Calculated properties

Within HISS, ZrAgPdSn (space group F-43m) (remark: doubtful) is found to have an excess enthalpy over a mechanical mixture of Fm-3m ZrPd<sub>2</sub>Sn and Fm-3m ZrAg<sub>2</sub>Sn of -34.17 meV per atom.